DFT results

Ni3Sn4 (space group C2/m) by DFT (r2SCAN) => density 8.71 g/cm³, energy above competing phases 7 meV/atom, cohesive energy 4.03 eV/atom, states at Fermi level 0.39 per eV per atom [measured: density = 8.65 g/cm³ (298 K)]
Cu15In4CrS20 (space group I-4) by r2SCAN+rVV10 => density 4.70 g/cm³, energy above competing phases 24 meV/atom, cohesive energy 3.91 eV/atom, states at Fermi level 0.69 per eV per atom
Mg2ZrAlB8 (space group P6/mmm) by DFT (r2SCAN) => density 3.69 g/cm³, energy above competing phases 26 meV/atom, cohesive energy 5.56 eV/atom, states at Fermi level 0.13 per eV per atom
Na2AgCu3O6 (space group P-1) by r2SCAN+U => density 5.43 g/cm³, energy above competing phases 76 meV/atom, states at Fermi level 0.14 per eV per atom
BaMo2O7 (space group Pa-3) by DFT (r2SCAN) => density 2.61 g/cm³, energy above competing phases 76 meV/atom, cohesive energy 5.73 eV/atom
A15 Nb3Ga (space group Pm-3n) by DFT-PBEsol => density 8.61 g/cm³, energy above competing phases 44 meV/atom, states at Fermi level 1.64 per eV per atom
ScMgNiGa2Al10 (space group P4mm) by DFT (r2SCAN) => density 3.64 g/cm³, energy above competing phases 42 meV/atom, cohesive energy 3.69 eV/atom, states at Fermi level 0.28 per eV per atom
NdZrCrB6 (space group Pbam) by DFT (r2SCAN) => density 6.24 g/cm³, energy above competing phases 3 meV/atom, states at Fermi level 0.12 per eV per atom
TaWNi2B2 (space group Pmn21) by DFT (r2SCAN) => density 13.27 g/cm³, energy above competing phases 9 meV/atom, cohesive energy 6.80 eV/atom, states at Fermi level 0.50 per eV per atom
Be2AlNbO6 (space group R-3) by DFT (r2SCAN) => density 4.35 g/cm³, energy above competing phases 136 meV/atom, cohesive energy 6.38 eV/atom
Li3Mn4CoNi4Si4 (space group P-43m) by DFT (r2SCAN) => density 5.80 g/cm³, energy above competing phases 40 meV/atom, cohesive energy 4.13 eV/atom, states at Fermi level 0.16 per eV per atom
BeO (space group P42/mnm) by DFT (r2SCAN) => density 2.92 g/cm³, energy above competing phases 15 meV/atom, cohesive energy 6.28 eV/atom [measured: density = 2.69 g/cm³ (rutile, high-temperature form, above about 2050 C); BeO (P63mc): cohesive energy = 283 kcal/mol (four-coordinate structure)]
Lu2TeS2 (space group Immm) by r2SCAN+rVV10 => density 6.49 g/cm³, energy above competing phases 10 meV/atom, cohesive energy 5.63 eV/atom
AgBi3 (space group R-3m) by r2SCAN+rVV10 => density 10.45 g/cm³, energy above competing phases 128 meV/atom, cohesive energy 2.57 eV/atom, states at Fermi level 0.47 per eV per atom
CsTl3Sn4S6 (space group P-1) by r2SCAN+rVV10 => density 5.77 g/cm³, energy above competing phases 10 meV/atom, cohesive energy 3.47 eV/atom
MgSi7C7 (space group P3m1) by DFT-PBEsol => density 3.14 g/cm³, energy above competing phases 38 meV/atom
Th6Mn23-type Zr6Fe23 by DFT (r2SCAN) => density 7.51 g/cm³, energy above competing phases 5 meV/atom, cohesive energy 5.01 eV/atom, states at Fermi level 0.57 per eV per atom
Ti4VCN4 (space group R3m) by DFT (r2SCAN) => density 5.47 g/cm³, cohesive energy 6.66 eV/atom, states at Fermi level 0.419 per eV per atom
Ho2Al (space group Pnma) by DFT (r2SCAN) => density 7.69 g/cm³, energy above competing phases -20 meV/atom, states at Fermi level 0.73 per eV per atom
RhH3 (space group Cmcm) by r2SCAN+rVV10 => density 6.08 g/cm³, cohesive energy 3.09 eV/atom, states at Fermi level 0.184 per eV per atom
Y2Rh3Cu (space group R-3m) by DFT-PBEsol => density 9.05 g/cm³, energy above competing phases 11 meV/atom, states at Fermi level 0.78 per eV per atom
BaCa2Bi3 (space group P63/mcm) by rev-vdW-DF2 => density 6.21 g/cm³, energy above competing phases 69 meV/atom, states at Fermi level 0.12 per eV per atom
GdFeNi2Cu2 (space group Cmmm) by DFT (r2SCAN) => density 8.89 g/cm³, energy above competing phases 60 meV/atom, cohesive energy 4.45 eV/atom, states at Fermi level 0.65 per eV per atom
Nb2N (space group P-3m1) by DFT (r2SCAN) => density 8.08 g/cm³, energy above competing phases 133 meV/atom, cohesive energy 6.80 eV/atom, states at Fermi level 0.40 per eV per atom [measured: Nb2N (hexagonal, P63/mmc): density = 8.3 g/cm³]